{"compound": "rhombohedral Mg4PdAg2", "space_group": "R-3m", "system": "Mg_Pd^{×} center, 28-atom cell", "method": "r²SCAN", "average outward displacement of the defect's nearest neighbors [angstrom]": 0.049, "greatest distance moved by any host atom [angstrom]": 0.130}
{"compound": "orthorhombic Ga4Al3As7", "space_group": "Imm2", "system": "V_Ga^{×} center (site 2 of 4), 28-atom cell", "method": "PBEsol", "average outward displacement of the defect's nearest neighbors [angstrom]": -0.219, "greatest distance moved by any host atom [angstrom]": 0.277}
{"compound": "ZrSiC2", "space_group": "P3m1", "system": "neutral Si vacancy, 36-atom cell", "method": "r²SCAN", "average outward displacement of the defect's nearest neighbors [angstrom]": 0.395, "greatest distance moved by any host atom [angstrom]": 0.532}
{"compound": "ScInAl6N8", "space_group": "P3m1", "system": "neutral N vacancy (site 4 of 8), 48-atom cell", "method": "r²SCAN", "average outward displacement of the defect's nearest neighbors [angstrom]": 0.020, "greatest distance moved by any host atom [angstrom]": 0.057}
{"compound": "tetragonal WRu5Al4", "space_group": "P4/mmm", "system": "Ru_W^{×} center, 40-atom cell", "method": "r²SCAN", "average outward displacement of the defect's nearest neighbors [angstrom]": 0.016, "greatest distance moved by any host atom [angstrom]": 0.025}
{"compound": "Cd7ZnS7Te", "space_group": "R3m", "system": "neutral Cd vacancy (site 6 of 7), 48-atom cell", "method": "r²SCAN", "average outward displacement of the defect's nearest neighbors [angstrom]": -0.112, "greatest distance moved by any host atom [angstrom]": 0.192}
{"compound": "InCrGaF6", "space_group": "C2", "system": "neutral F vacancy (site 1 of 3), 27-atom cell", "method": "HSE06", "average outward displacement of the defect's nearest neighbors [angstrom]": -0.182, "greatest distance moved by any host atom [angstrom]": 1.088}
{"compound": "cubic MoRh7", "space_group": "Fm-3m", "system": "Mo_Rh^{×} center (next to 2 Mo and 10 Rh), 32-atom cell", "method": "r²SCAN", "average outward displacement of the defect's nearest neighbors [angstrom]": -0.005, "greatest distance moved by any host atom [angstrom]": 0.019}
{"compound": "orthorhombic RuNiGe4", "space_group": "Fmmm", "system": "V_Ge^{×} center, 24-atom cell", "method": "r²SCAN", "average outward displacement of the defect's nearest neighbors [angstrom]": 0.043, "greatest distance moved by any host atom [angstrom]": 0.432}
{"compound": "rhombohedral Sc2GeSe4", "space_group": "R3m", "system": "V_Se^{×} center (site 1 of 4), 28-atom cell", "method": "r²SCAN+rVV10", "average outward displacement of the defect's nearest neighbors [angstrom]": -0.107, "greatest distance moved by any host atom [angstrom]": 0.236}
{"compound": "hexagonal Ti5In", "space_group": "P-62m", "system": "V_Ti^{×} center (next to 2 In and 10 Ti), 36-atom cell", "method": "r²SCAN", "average outward displacement of the defect's nearest neighbors [angstrom]": 0.018, "greatest distance moved by any host atom [angstrom]": 0.166}
{"compound": "orthorhombic Fe3Pd5", "space_group": "Cmmm", "system": "V_Fe^{×} center (next to 2 Fe and 10 Pd), 32-atom cell", "method": "r²SCAN", "average outward displacement of the defect's nearest neighbors [angstrom]": -0.014, "greatest distance moved by any host atom [angstrom]": 0.106}
{"compound": "MgZr6N", "space_group": "P-1", "system": "neutral Zr vacancy (14-fold site), 24-atom cell", "method": "r²SCAN", "average outward displacement of the defect's nearest neighbors [angstrom]": 0.063, "greatest distance moved by any host atom [angstrom]": 0.751}
{"compound": "tetragonal LaCoSb2", "space_group": "P4/nmm", "system": "La_Co^{×} center, 32-atom cell", "method": "r²SCAN", "average outward displacement of the defect's nearest neighbors [angstrom]": 0.382, "greatest distance moved by any host atom [angstrom]": 0.407}
{"compound": "monoclinic InGa5P5As", "space_group": "Cm", "system": "V_P^{×} center (site 1 of 5), 36-atom cell", "method": "r²SCAN", "average outward displacement of the defect's nearest neighbors [angstrom]": -0.563, "greatest distance moved by any host atom [angstrom]": 1.826}
{"compound": "orthorhombic FrHO", "space_group": "Cmc21", "system": "V_O^{×} center, 36-atom cell", "method": "PBEsol", "average outward displacement of the defect's nearest neighbors [angstrom]": -1.141, "greatest distance moved by any host atom [angstrom]": 1.141}
{"compound": "rhombohedral Sr2Pd3Ge", "space_group": "R-3m", "system": "Ge_Pd^{×} center, 24-atom cell", "method": "r²SCAN", "average outward displacement of the defect's nearest neighbors [angstrom]": 0.013, "greatest distance moved by any host atom [angstrom]": 0.119}
{"compound": "orthorhombic CoNi3Si8", "space_group": "Fmmm", "system": "V_Ni^{×} center (site 1 of 2), 24-atom cell", "method": "r²SCAN", "average outward displacement of the defect's nearest neighbors [angstrom]": -0.103, "greatest distance moved by any host atom [angstrom]": 0.105}
{"compound": "tetragonal Li2HOCl", "space_group": "P4mm", "system": "V_Cl^{×} center, 40-atom cell", "method": "r²SCAN+D3(BJ)", "average outward displacement of the defect's nearest neighbors [angstrom]": -0.074, "greatest distance moved by any host atom [angstrom]": 0.104}
{"compound": "In6AlAs4Sb3", "space_group": "R3m", "system": "neutral Sb vacancy (next to 1 Al and 3 In), 42-atom cell", "method": "r²SCAN", "average outward displacement of the defect's nearest neighbors [angstrom]": -0.343, "greatest distance moved by any host atom [angstrom]": 0.597}
{"compound": "trigonal Ru3RhPt2", "space_group": "P3m1", "system": "V_Pt^{×} center (next to 9 Pt and 3 Ru), 54-atom cell", "method": "r²SCAN", "average outward displacement of the defect's nearest neighbors [angstrom]": -0.060, "greatest distance moved by any host atom [angstrom]": 0.078}
{"compound": "InGaAs2", "space_group": "C222", "system": "neutral In-on-As antisite (site 2 of 2), 24-atom cell", "method": "r²SCAN", "average outward displacement of the defect's nearest neighbors [angstrom]": 0.119, "greatest distance moved by any host atom [angstrom]": 0.177}
{"compound": "rhombohedral La2RuZn3", "space_group": "R-3m", "system": "V_Ru^{×} center, 24-atom cell", "method": "r²SCAN", "average outward displacement of the defect's nearest neighbors [angstrom]": 0.031, "greatest distance moved by any host atom [angstrom]": 0.114}
{"compound": "tetragonal FeZrAs2", "space_group": "P4/nmm", "system": "Zr_Fe^{×} center, 32-atom cell", "method": "r²SCAN", "average outward displacement of the defect's nearest neighbors [angstrom]": 0.241, "greatest distance moved by any host atom [angstrom]": 0.245}